According to HSE06 on r²SCAN geometries, a Zn atom (bonded to 4 O at 1.89 to 2.04 Å) in amorphous ternary oxide containing gallium and zinc in a mole ratio of 1 to 2 (pristine structure from quench run 1) (remark: such values missed their lab check; a learned potential made the glass) has a ⁶⁷Zn quadrupole coupling constant (C_Q) of 22.8 MHz.
At the DFT-LDA level, AlN (wurtzite), B content 4.17% of cation sites (zero external stress, random alloy modelled by one Al₄₆B₂N₄₈ SQS) (remark: the same calculation in r2SCAN+rVV10 missed its lab check) shows a thickness-mode electromechanical coupling coefficient kt² of 7.5 %.
According to ωB97M-V//ωB97X-D3(BJ), gaseous Ru(allyl)2(CO)2 (name: bis(allyl)dicarbonylruthenium) (remark: not checked against measurements) has a vertical ionisation energy (VIE) of 8.25 eV, an ionization energy (adiabatic) of 7.52 eV, an adiabatic electron affinity (rearranged anion) of 0.21 eV and a vertical electron detachment energy of the rearranged anion of 1.67 eV.
At the HSE06 ΔSCF on r²SCAN+rVV10 geometries level, an N atom (in C9H17N2Zr; bonded to 2 C and Zr; accepting an H bond from N; one of 2 alike) of the adsorbed product of the step N-H* + ZrCp(NMe2)3 → N-Zr(C5H5)(NMe2)2* + HNMe2 on β-Si₃N₄ (0001) facet functionalized with NH₂ at 6.0/nm² and NH at 6.0/nm² (adsorbed at an areal density of 0.67/nm²) (remark: not checked against measurements; the product may have lower forms) shows a XPS chemical shift of N 1s relative to nitrogen bonded to 2 C and Zr in gaseous cyclopentadienyl tris(dimethylamino)zirconium of -1.08 eV.
At the PBE0-D4//rev-vdW-DF2 level, the sublimation 1/2 Zr2(C6H15NSi)2(NMe2)4(s) → ZrC10H27N3Si(g) (C6H15NSi has SMILES CC(C)(C)[Si](C)(C)[N-2]) (molecular crystal, space group P21/c, Z = 2 in the primitive cell) (remark: the same calculation in rev-vdW-DF2 missed its lab check on differences between like compounds) shows an E_sub (no ZPE or thermal corrections) of 299.4 kJ mol⁻¹ and a Δ_subH at 298 K of 295.4 kJ mol⁻¹.
According to DFT (PBEsol), Si-vacancy-assisted migration of Si-site As in nickel disilicide (Fm3̄m) (path: the lowest for long-range travel) (remark: not checked against measurements) has a lowest principal value of the elastic dipole difference, saddle point minus orientation-averaged ground state (positive = expansive) of 0.5 eV, a middle eigenvalue of ΔP = P_saddle − ⟨P_ground state⟩, with ⟨ ⟩ the average over orientations (positive for lattice expansion) of 2.2 eV and a largest principal value of the saddle-point elastic dipole tensor relative to the orientationally averaged ground-state dipole tensor (positive for lattice expansion) of 4.7 eV.
At the PBEsol + defect scattering theory level, Mg substituting for Si in titanium disilicide (Fddd) (a < b < c axis setting) (remark: not checked against measurements) shows an average residual resistivity per at.% over crystal directions, dilute limit of 13.2 μΩ cm per at.%.
According to transition-state theory on r²SCAN+rVV10, the reaction [C4H8O]H* + Hf(NMe2)4 → [C4H8O]Hf(NMe2)3* + HNMe2 (Hf(NMe2)4 = tetrakis(dimethylamido)hafnium) at a full inhibitor layer of butanal (bound by butanal + H* → C4H9O*; 3.0 per nm²), less one molecule per cell, on hydroxylated m-ZrO₂(1̄11) with 4.5 bridging OH/nm² (1.33 nm² slab cell, gas phase at 10 Pa) (remark: not checked against measurements; an unconfirmed saddle; the separated products may be too high; with estimated vibrations) has a log10 of the site-normalised net rate (s⁻¹) at 150 °C, parallel reactions not considered of -0.8, a log10 of the site-normalised net rate (s⁻¹) at 250 °C, parallel reactions not considered of -0.1 and a log10 of the site-normalised net rate (s⁻¹) at 350 °C, parallel reactions not considered of -1.4.